Computed values

Within rVV10, neutral interstitial Sb in monoclinic Ge2BiSb3Te8 in Cm (42-atom cell) is found to have a calculated ε(lowest unoccupied) − ε(highest occupied) of 0.000 eV.